Simulation summary

r2SCAN shifted to the HSE06 gap gives Sr2LaTaO6 (C2/m) an index of refraction for b-polarized light (589 nm) of 2.00, a refractive index at 589 nm for light polarized at 6° to a of 2.00 and a principal refractive index at 589 nm (axis nearly normal to the ab plane) of 2.03.

r2SCAN shifted to the HSE06 gap predicts that SrSn(PO4)2 (C2/c) has a n (λ = 589 nm, E at 11° to c) of 1.64, an index of refraction for b-polarized light (589 nm) of 1.65 and a refractive index at 589 nm for light polarized at 37° to a of 1.68.

r2SCAN+rVV10 shifted to the HSE06 gap predicts that Ca7SBr12 (R-3, #148) has a refractive index at 589 nm (E ⊥ c) of 1.81 and a n_c(589 nm) of 1.82.

r2SCAN shifted to the HSE06 gap predicts that barium magnesium disilicate (P-42_1m, #113) has a refractive index at 589 nm (E ⊥ c) of 1.67 and a n_c(589 nm) of 1.69.

r2SCAN shifted to the HSE06 gap predicts that Li2CdSiS4 (Pmn21) has a n_a(589 nm) of 2.20, an index of refraction for b-polarized light (589 nm) of 2.15 and a n_c(589 nm) of 2.19.

r2SCAN+U shifted to the HSE06 gap gives K3V2MoO8 (P-3m1, #164) a refractive index at 589 nm (E ⊥ c) of 2.41 and a n_c(589 nm) of 2.29.

r2SCAN+rVV10 shifted to the HSE06 gap gives Cd5ZnBr12 (C2/m, #12) a n(589 nm, E ⊥ ab) of 2.03, an index of refraction for b-polarized light (589 nm) of 2.07 and a n_a(589 nm) of 2.07.

r2SCAN+rVV10 shifted to the HSE06 gap gives Cu2CrSe4 (I-42m, #121) a refractive index at 589 nm (E ⊥ c) of 3.70 and a n_c(589 nm) of 3.07.

r2SCAN shifted to the HSE06 gap gives Dy(SeO3)Cl (Pnma, #62) a n_a(589 nm) of 1.77, an index of refraction for b-polarized light (589 nm) of 1.81 and a n_c(589 nm) of 1.87.

r2SCAN+rVV10 shifted to the HSE06 gap gives C10H4O2S2 (P2_1/c, #14) a n (λ = 589 nm, E at 25° to c) of 1.95, an index of refraction for b-polarized light (589 nm) of 2.20 and a refractive index at 589 nm for light polarized at 38° to a of 2.53.

r2SCAN shifted to the HSE06 gap predicts that RaNi2S4 (P2_1/m, #11) has a n(589 nm, E ⊥ ab) of 3.02, an index of refraction for b-polarized light (589 nm) of 3.35 and a n_a(589 nm) of 3.90.

r2SCAN+U+rVV10 shifted to the HSE06 gap predicts that Rb2MoI5Br (Fmm2, #42) has a n_a(589 nm) of 1.96, an index of refraction for b-polarized light (589 nm) of 2.27 and a n_c(589 nm) of 1.89.

r2SCAN shifted to the HSE06 gap predicts that YTaNi2Sn2 (Pmn21) has a n_a(589 nm) of 4.71, an index of refraction for b-polarized light (589 nm) of 4.69 and a n_c(589 nm) of 4.79.

r2SCAN+rVV10 shifted to the HSE06 gap predicts that LiBa2GaSe4 (P2_1/m, #11) has an index of refraction for b-polarized light (589 nm) of 2.42, a refractive index n for 589 nm light polarised nearly normal to the b–c plane of 2.44 and a n (λ = 589 nm, E at 3° to c) of 2.46.

r2SCAN+rVV10 shifted to the HSE06 gap gives Pb2CeCl8 (C2/m) an index of refraction for b-polarized light (589 nm) of 2.11, a n (λ = 589 nm, E at 41° to c) of 2.14 and a refractive index at 589 nm for light polarized at 23° to a of 2.28.

r2SCAN+rVV10 shifted to the HSE06 gap predicts that strontium zirconium selenide (Pnma, #62) has a n_a(589 nm) of 3.22, an index of refraction for b-polarized light (589 nm) of 3.88 and a n_c(589 nm) of 3.29.